isolated neutral B–Cs atom pair, lowest state identified, spin-unrestricted SCF by scalar-relativistic LDA (remark: unlike r2SCAN's) => number of unpaired electrons (nα − nβ) at r = 0.35 Å 0.00, number of unpaired electrons (nα − nβ) at r = 0.6 Å 0.00
single gas-phase pair of neutral Zr atoms, lowest state identified, spin-unrestricted SCF by scalar-relativistic Hartree-Fock (remark: unlike r2SCAN's) => number of unpaired electrons (nα − nβ) at r = 0.3 Å 2, number of unpaired electrons (nα − nβ) at r = 1.3 Å 2, number of unpaired electrons (nα − nβ) at r = 1.4 Å 2, number of unpaired electrons (nα − nβ) at r = 1.5 Å 2, number of unpaired electrons (nα − nβ) at r = 1.6 Å 2, number of unpaired electrons (nα − nβ) at r = 1.8 Å 2
isolated neutral Cl–V atom pair, lowest state identified, spin-unrestricted SCF by scalar-relativistic r2SCAN => number of unpaired electrons (nα − nβ) at r = 0.2 Å 2, number of unpaired electrons (nα − nβ) at r = 0.25 Å 0.00, number of unpaired electrons (nα − nβ) at r = 0.3 Å 0.00, number of unpaired electrons (nα − nβ) at r = 0.35 Å 0.00, number of unpaired electrons (nα − nβ) at r = 0.4 Å 2, number of unpaired electrons (nα − nβ) at r = 0.45 Å 2
single gas-phase pair of neutral He atoms, lowest state identified, spin-unrestricted SCF by scalar-relativistic r2SCAN => number of unpaired electrons (nα − nβ) at r = 1.1 Å 0.00, number of unpaired electrons (nα − nβ) at r = 1.2 Å 0.00, number of unpaired electrons (nα − nβ) at r = 1.3 Å 0.00, number of unpaired electrons (nα − nβ) at r = 1.4 Å 0.00, number of unpaired electrons (nα − nβ) at r = 1.5 Å 0.00, number of unpaired electrons (nα − nβ) at r = 1.6 Å 0.00
isolated neutral Xe–Au atom pair, lowest state identified, spin-unrestricted SCF by scalar-relativistic r2SCAN => number of unpaired electrons (nα − nβ) at r = 2.8 Å 1
isolated neutral Cu–Rh atom pair, lowest state identified, spin-unrestricted SCF by scalar-relativistic r2SCAN => number of unpaired electrons (nα − nβ) at r = 1.4 Å 0.00, number of unpaired electrons (nα − nβ) at r = 1.5 Å 0.00, number of unpaired electrons (nα − nβ) at r = 1.6 Å 0.00, number of unpaired electrons (nα − nβ) at r = 1.8 Å 2, number of unpaired electrons (nα − nβ) at r = 2 Å 2, number of unpaired electrons (nα − nβ) at r = 2.2 Å 2
an isolated pair of neutral B and Ni atoms, lowest electronic state found, spin-unrestricted by scalar-relativistic MP2 (remark: unlike r2SCAN's) => number of unpaired electrons (nα − nβ) at r = 0.25 Å 1
isolated neutral P–Ti atom pair, lowest state identified, spin-unrestricted SCF by scalar-relativistic r2SCAN => number of unpaired electrons (nα − nβ) at r = 1.3 Å 3, number of unpaired electrons (nα − nβ) at r = 1.4 Å 3, number of unpaired electrons (nα − nβ) at r = 1.5 Å 3, number of unpaired electrons (nα − nβ) at r = 1.6 Å 1, number of unpaired electrons (nα − nβ) at r = 1.8 Å 1, number of unpaired electrons (nα − nβ) at r = 2 Å 1
isolated neutral C–Mn atom pair, lowest state identified, spin-unrestricted SCF by scalar-relativistic Hartree-Fock (remark: unlike r2SCAN's) => number of unpaired electrons (nα − nβ) at r = 0.8 Å 3
an isolated pair of neutral Re and Pb atoms, lowest electronic state found, spin-unrestricted by scalar-relativistic r2SCAN => number of unpaired electrons (nα − nβ) at r = 0.5 Å 1, number of unpaired electrons (nα − nβ) at r = 0.6 Å 1, number of unpaired electrons (nα − nβ) at r = 0.7 Å 1, number of unpaired electrons (nα − nβ) at r = 0.8 Å 1, number of unpaired electrons (nα − nβ) at r = 0.9 Å 1, number of unpaired electrons (nα − nβ) at r = 1 Å 1
isolated neutral Ni–Mo atom pair, lowest state identified, spin-unrestricted SCF by scalar-relativistic ωB97M-V (remark: unlike r2SCAN's) => number of unpaired electrons (nα − nβ) at r = 2.2 Å 6
isolated neutral Na–La atom pair, lowest state identified, spin-unrestricted SCF by scalar-relativistic ωB97M-V (remark: unlike r2SCAN's) => number of unpaired electrons (nα − nβ) at r = 0.5 Å 0.00, number of unpaired electrons (nα − nβ) at r = 0.8 Å 2, number of unpaired electrons (nα − nβ) at r = 0.9 Å 2, number of unpaired electrons (nα − nβ) at r = 1 Å 2, number of unpaired electrons (nα − nβ) at r = 1.1 Å 2
isolated neutral P–Zn atom pair, lowest state identified, spin-unrestricted SCF by scalar-relativistic r2SCAN => number of unpaired electrons (nα − nβ) at r = 0.2 Å 1, number of unpaired electrons (nα − nβ) at r = 0.25 Å 1, number of unpaired electrons (nα − nβ) at r = 0.3 Å 1, number of unpaired electrons (nα − nβ) at r = 0.35 Å 1, number of unpaired electrons (nα − nβ) at r = 0.4 Å 1, number of unpaired electrons (nα − nβ) at r = 0.45 Å 1
an isolated pair of neutral Tc and Rh atoms, lowest electronic state found, spin-unrestricted by scalar-relativistic ωB97M-V (remark: unlike r2SCAN's) => number of unpaired electrons (nα − nβ) at r = 0.35 Å 2, number of unpaired electrons (nα − nβ) at r = 0.6 Å 4, number of unpaired electrons (nα − nβ) at r = 1.3 Å 0.00, number of unpaired electrons (nα − nβ) at r = 1.8 Å 0.00
isolated neutral Ge–Os atom pair, lowest state identified, spin-unrestricted SCF by scalar-relativistic r2SCAN => number of unpaired electrons (nα − nβ) at r = 0.8 Å 0.00, number of unpaired electrons (nα − nβ) at r = 0.9 Å 0.00, number of unpaired electrons (nα − nβ) at r = 1 Å 0.00, number of unpaired electrons (nα − nβ) at r = 1.1 Å 0.00, number of unpaired electrons (nα − nβ) at r = 1.2 Å 0.00, number of unpaired electrons (nα − nβ) at r = 1.4 Å 2
single gas-phase pair of neutral Cd atoms, lowest state identified, spin-unrestricted SCF by scalar-relativistic ωB97M-V (remark: unlike r2SCAN's) => number of unpaired electrons (nα − nβ) at r = 0.6 Å 2